Calculated properties

| crystal | system | method | remark | total energy minus that of the AbbA BaC structure [meV per unit cell] | spacing of the atomic planes bounding the van der Waals gap [angstrom] | electrostatic potential jump from the vacuum below to the vacuum above [mV] | frequency of the shearing vibration between rigid layers [cm-1] | layer-breathing mode (LBM) frequency for rigid layers [cm-1] |
|---|---|---|---|---|---|---|---|---|
| a bilayer of ZrSSe (Se-Zr-S from the bottom) on GaSe in AbbA CbA stacking | sites lettered from the bottom, anions in capitals, strained to a common lattice | DFT (LDA) | not checked against measurements | -26.39 | 2.888 | -85.4 | 20.0 | 33.0 |